We ran r2SCAN+U on O4PrRu (P2_1/c, #14) and found that its V/N is 12.9 Å^3/atom.

When CsZnVO4·H2O (P1, #1) is calculated with r2SCAN meta-GGA, the B0 is 47 GPa.

We ran r2SCAN meta-GGA on H2LiPd (P4/mmm, #123) and found that its net magnetic moment μ is 0.00 μB/atom.

We ran vdW-DF-cx on In2MoS2 (P6_3/mmc, #194) and found that its V/N is 21.5 Å^3/atom.

We ran r2SCAN+rVV10 on Cs4GeSnTe8Zn2 (F222, #22) and found that its shear elastic modulus is 6 GPa and its modulus of elasticity in tension is 16 GPa.

When ZnSiN2 (zinc silicon nitride) (I-42d, #122) (temperature: 300) is calculated with r2SCAN meta-GGA, the lattice thermal conductivity along the c axis at 300 K (BTE, r2SCAN) is 57.88 W/mK.

We ran DFT (PBEsol) on WAlB (Cmcm) and found that its B0 is 240 GPa.

We ran r2SCAN with the coupling to phonons on Cu5AgBe3Al (P4mm) (spin-orbit: if heavy) and found that its linear specific heat coefficient γel (r2SCAN, incl. any SOC correction) is 6.41 mJ/(mol K²).

When B9C7N8 (R3m, #160) is calculated with r2SCAN meta-GGA (remark: the magnetic order is undecided), the net magnetic moment μ is 0.02 μB/atom.

When Bi2S4Sn (R-3m, #166) is calculated with Meep, on r2SCAN with the gap of HSE06, the 365 nm extinction ratio as a wire-grid polarizer is 48.2 dB and the transmittance of the wire-grid polariser at a wavelength of 365 nm is 59 %.

We ran r2SCAN meta-GGA on Fe2Pd (P4/mmm, #123) and found that its density ρ is 9.18 g/cm³, its energy relative to competing phases is 15 meV per atom, its cohesive energy is 4.55 eV/atom and its DOS(EF) is 0.57 per eV per atom.

We ran r2SCAN+rVV10 on BaCdS4Si (Ama2, #40) and found that its lowest optical phonon frequency at Γ is 40 cm-1, its wavenumber of the highest vibrational mode at the Brillouin zone center with TO–LO splitting is 574 cm-1 and its average frequency ω_avg of the polar lattice vibrations is 131 cm-1.

We ran r2SCAN meta-GGA on Cu3Ge18O32 (Cm, #8) and found that its ΔEf is -1.61 eV/atom.

We ran DFT (PBEsol) on Ga2Ir2Si (P-3m1, #164) and found that its shear elastic modulus is 53 GPa and its modulus of elasticity in tension is 146 GPa.

We ran Boltzmann equation in the hybrid HSE06 on NiO5Pd4 (P4_2/m, #84) (temperature: 300) (remark: without scattering by spins, k-mesh untested) and found that its directionally averaged HSE06 κL at 300 K is 57.3 W/mK, its phonon thermal conductivity κph in the direction where it is lowest, from the Boltzmann equation with HSE06 at 300 K is 55.11 W/mK and its max-to-min anisotropy ratio of the phonon thermal conductivity at 300 K from HSE06 BTE calculations is 1.12.

We ran PBE0 on HfLu2O5 (Cmc2_1, #36) and found that its net magnetic moment μ is 0.00 μB/atom.